{"compound": "4H-SiC", "space_group": "P63mc", "system": "Be on Si's site next to Ti on Si's site, 4H polytype, charge 0, spin 1, on the hexagonal site of Si and the quasi-cubic site of Si, about Cs symmetry, nucleus: Si with 4 C at 1.86 to 1.90 Å, 1.86 Å from the atom with the most spin, mean of 2 alike", "method": "HSE06", "remark": "the isotropic part lacks core polarization", "principal ²⁹Si hyperfine value (smallest in size) [MHz]": 12.3, "principal ²⁹Si hyperfine value (middle in size) [MHz]": 12.7, "principal ²⁹Si hyperfine value (largest in size) [MHz]": 13.1}
{"compound": "free-standing wz-AlN(0001) (bulk space group P6_3mc, thickness of 7 cation layers)", "system": "2×2 slab, 3 OH⁻ on the positive face and 3 H⁺ on the negative face, 1 Lu on the Al sublattice per 33 Å² cell, in the outermost cation layer next to the H⁺-covered face", "method": "r²SCAN+rVV10", "remark": "not checked against measurements; sensitive to the arrangement of H; the k-mesh can miss a band edge; 4f levels left out", "ionisation energy (polarization's positive face) [eV]": 5.37, "ionisation energy (polarization's negative face) [eV]": 3.81, "electron affinity (polarization's positive face) [eV]": 2.45, "electron affinity (polarization's negative face) [eV]": 0.89, "calculated band gap (counting any surface states) [eV]": 2.92}
{"compound": "single Co adatom on the Cu_0.75Sb_0.25 top layer of Cu(111)", "method": "r²SCAN+rVV10", "remark": "the added element's arrangement is assumed", "energy change on exchange with a surface atom [eV]": -0.929}
{"compound": "gallium mononitride (GaN)", "space_group": "P63mc, #186", "system": "Ga knock-on, wurtzite, coordinated by 4 N, 192-atom supercell at 0 K, recoil direction about 3° from [000-1] and 69° from the direction to a bonded neighbor, impact parameter 0.2 Å with the N atom 3.2 Å ahead, single trajectory at a recoil energy of 51.4 eV", "method": "r²SCAN molecular dynamics", "kinetic energy of the struck atom (at 650.73 fs) [eV]": 0.05}
{"compound": "Si–Ge bond cleavage in Si(OH)F2-GeH3 (a cluster model of SiGe) by OH⁻ in aqueous solution", "system": "associative pathway, 3 additional explicit waters, etchant concentration 1 mol/L", "method": "PBE0-D3(BJ)/SMD//B3LYP-D4", "remark": "this method missed its lab check", "Gibbs energy of the reactant complex relative to the separated reactants (25 °C) [kJ/mol]": -31.1, "Gibbs energy of the first transition state relative to the separated reactants (Si-O forms and 2 H transfers, 25 °C) [kJ/mol]": 16.5, "Gibbs energy of the first intermediate relative to the separated reactants (adduct, 25 °C) [kJ/mol]": -45.5, "Gibbs energy of the second transition state relative to the separated reactants (Si-Ge breaks, 25 °C) [kJ/mol]": -15.8, "Gibbs energy of the second intermediate relative to the separated reactants (with the bond broken and a new group on the center, 25 °C) [kJ/mol]": -47.0, "Gibbs energy of the third transition state relative to the separated reactants (H transfer, 25 °C) [kJ/mol]": -44.2}
{"compound": "the reaction TaH3Cp2(g) + 2/3 Si3H8(g) → TaSi2(s) + 2 CpH(g) + 19/6 H2(g)", "method": "optB88-vdW//rev-vdW-DF2", "remark": "this method missed its lab check, putting depositions too far uphill", "electronic reaction energy [eV]": -0.40, "reaction free energy with each gas at 1 bar (200 °C) [eV]": -2.47, "reaction free energy with each gas at 1 bar (300 °C) [eV]": -2.88, "reaction free energy with each gas at 1 bar (400 °C) [eV]": -3.30}
{"compound": "amorphous InGaO_x (In/Ga = 1/2)", "system": "O atom (neighbours Ga at 1.92 Å (which has 4 O), Ga at 1.95 Å (4 O), Ga at 2.03 Å (5 O), In at 2.59 Å (6 O); 3.77 Å from the defect) at interstitial H (charge -1; as H on metal; nearest metals Ga at 1.5 Å, In at 2.7 Å, Ga at 2.8 Å, Ga at 3.5 Å and Ga at 3.6 Å)", "method": "r²SCAN ΔSCF", "remark": "not checked against measurements; a learned potential made the glass; usually not the lowest form at this charge; includes a lasting rearrangement of the glass; without the cell's charged background, about 0.2 eV higher per unit of positive charge", "core-level O 1s binding-energy shift (relative to its element's mean in the defect-free film) [eV]": 0.79}
{"compound": "amorphous In-Zn oxide (In:Zn = 2:1)", "system": "O atom (bonded to 4 In; 2.88 Å from the defect) at interstitial H (charge +1; as a hydroxyl; nearest metals Zn at 2.4 Å, In at 2.6 Å, In at 2.7 Å, In at 2.7 Å and Zn at 3.0 Å)", "method": "r2SCAN", "remark": "not checked against measurements; a learned potential made the glass; includes a lasting rearrangement of the glass; without the cell's charged background, about 0.2 eV higher per unit of positive charge; with the core hole its sign may differ", "initial-state O 1s binding-energy shift (relative to its element's mean in the defect-free film) [eV]": -0.15, "initial-state O 1s binding-energy shift (relative to the same atom without the defect) [eV]": 0.04}